Q: What does DFT (LDA) give for Rb2NiCl5 (space group I4mm)?
A: The directionally averaged hole effective mass (harmonic mean) is 1.972 m₀ and the largest local spin magnetic moment μ_spin is 0.634 μ_B.

Task: estimate the DFT (r2SCAN) result for ZrNbO4F (space group C2/m) (remark: doubtful).
Answer: directionally averaged hole effective mass (harmonic mean) 3.386 m₀

Task: estimate the GLLB-SC result for a sheet of ZrSHCl (space group R3m) (1 layer).
Answer: directionally averaged hole effective mass (harmonic mean) 0.628 m₀

Task: estimate the optPBE-vdW result for Cd4Sn2Se3S5 (space group #6).
Answer: directionally averaged hole effective mass (harmonic mean) 0.566 m₀

Task: estimate the SCAN result for KRbSn2O3 (space group R-3m).
Answer: directionally averaged hole effective mass (harmonic mean) 0.235 m₀

Q: What does DFT (LDA) give for a 2D sheet of NbOBr2 (space group #2) (1 ML) (remark: doubtful)?
A: The directionally averaged hole effective mass (harmonic mean) is 5.657 m₀.

Task: estimate the DFT-PBEsol result for RbMgCrBr6 (space group #149) (remark: doubtful).
Answer: directionally averaged hole effective mass (harmonic mean) 6.832 m₀

Task: estimate the DFT (r2SCAN) result for Zn6TeSe5 (space group C2) (remark: doubtful).
Answer: directionally averaged hole effective mass (harmonic mean) 0.393 m₀

Task: estimate the DFT (r2SCAN) result for Al3VO6 (space group Cm) (remark: doubtful).
Answer: directionally averaged hole effective mass (harmonic mean) 2.318 m₀

Q: What does r²SCAN+rVV10 give for In3AlAs4 (space group #42)?
A: The directionally averaged hole effective mass (harmonic mean) is 0.120 m₀.

Task: estimate the r²SCAN+D3(BJ) result for AtBr2Cl (space group #36) (remark: doubtful: it relaxed to a cell whose proportions differ from the given one's by over 8%).
Answer: directionally averaged hole effective mass (harmonic mean) 1.438 m₀, Hill-averaged shear modulus G_H 5.18 GPa, Hill-averaged Young's modulus 13.74 GPa, maximum zone-centre vibrational frequency of the computational cell 286.4 cm-1 and ν (Hill average) 0.327

Task: estimate the SCAN+rVV10 result for InGa3TeSe3 (space group #8).
Answer: directionally averaged hole effective mass (harmonic mean) 0.298 m₀

Task: estimate the DFT (LDA) result for KIrTeSe (space group #12).
Answer: directionally averaged hole effective mass (harmonic mean) 0.936 m₀

Q: What does rVV10 give for ScSb5Se6Te3 (space group #8)?
A: The directionally averaged hole effective mass (harmonic mean) is 0.201 m₀.

Q: What does optB88-vdW give for MgLi2SiS4 (space group #121)?
A: The directionally averaged hole effective mass (harmonic mean) is 1.465 m₀, the Hill-averaged shear modulus G_H is 19.27 GPa, the Hill-averaged Young's modulus is 50.43 GPa, the single-crystal elastic constant C11 is 66.61 GPa, the single-crystal elastic constant C12 is 43.37 GPa and the single-crystal elastic constant C13 is 32.99 GPa.

Q: What does DFT (r2SCAN) give for Ca4PBr5 (space group #12) (remark: doubtful)?
A: The directionally averaged hole effective mass (harmonic mean) is 0.905 m₀.

Task: estimate the rVV10 result for a sheet of MgV2Cl6 (space group C2/m) (1 layer) (remark: not the ground state; doubtful).
Answer: directionally averaged hole effective mass (harmonic mean) 4.084 m₀

Task: estimate the r²SCAN+rVV10 result for CsPb2Cl5 (space group Immm).
Answer: directionally averaged hole effective mass (harmonic mean) 1.688 m₀

Q: What does r²SCAN+D3(BJ) give for Bi6Se4S2Te3 (space group #8)?
A: The directionally averaged hole effective mass (harmonic mean) is 0.438 m₀ and the formation energy referenced to the R-3m phases of Bi2Se2Te and Bi2S2Te is 0.667 meV/atom.

Q: What does DFT-PBEsol give for SrGaF5 (space group #15) (remark: doubtful)?
A: The directionally averaged hole effective mass (harmonic mean) is 6.987 m₀.

Task: estimate the r²SCAN+rVV10 result for a 2D sheet of SrInBF6 (space group #1) (1 ML) (remark: doubtful).
Answer: directionally averaged hole effective mass (harmonic mean) 2.305 m₀

Task: estimate the DFT-PBEsol result for Cs4BeAs2 (space group #166).
Answer: directionally averaged hole effective mass (harmonic mean) 1.059 m₀, Hill-averaged shear modulus G_H 6.43 GPa, Hill-averaged Young's modulus 16.76 GPa, single-crystal elastic constant C11 24.10 GPa, single-crystal elastic constant C12 11.29 GPa and single-crystal elastic constant C13 5.93 GPa

Task: estimate the rev-vdW-DF2 result for Sc8Se6Te5S (space group Pm).
Answer: directionally averaged hole effective mass (harmonic mean) 0.328 m₀ and formation energy referenced to the R-3m phases of Sc4Se3Te3 and Sc4Se3S3 5.658 meV/atom

Q: What does DFT (r2SCAN) give for Ac4O4BrCl3 (space group I4mm) (remark: doubtful)?
A: The directionally averaged hole effective mass (harmonic mean) is 1.694 m₀.

Task: estimate the DFT (r2SCAN) result for MoBiF6 (space group #148) (remark: doubtful).
Answer: directionally averaged hole effective mass (harmonic mean) 3.282 m₀

Task: estimate the r²SCAN+D3(BJ) result for a 2D sheet of SnSSe (space group #186) (2 layers thick).
Answer: directionally averaged hole effective mass (harmonic mean) 0.416 m₀

Task: estimate the r²SCAN+D3(BJ)-ATM result for a 2D sheet of Mo2S3Te (space group #12) (3 layers thick).
Answer: directionally averaged hole effective mass (harmonic mean) 0.861 m₀

Task: estimate the r²SCAN+rVV10 result for CaCu3Si4O12 (space group Im-3).
Answer: directionally averaged hole effective mass (harmonic mean) 3.943 m₀ and largest local spin magnetic moment μ_spin 0.690 μ_B

Task: estimate the r²SCAN+D3(BJ) result for a sheet of InGaS2 (space group P63mc) (1 layer).
Answer: directionally averaged hole effective mass (harmonic mean) 3.497 m₀

Q: What does DFT (r2SCAN) give for Li4SnPbI8 (space group #2) (remark: doubtful)?
A: The directionally averaged hole effective mass (harmonic mean) is 0.586 m₀.

Q: What does DFT (r2SCAN) give for Cs2PbSn2Te4 (space group #12)?
A: The directionally averaged hole effective mass (harmonic mean) is 0.510 m₀.

Task: estimate the DFT (LDA) result for Cs2BeO2 (space group #12).
Answer: directionally averaged hole effective mass (harmonic mean) 4.268 m₀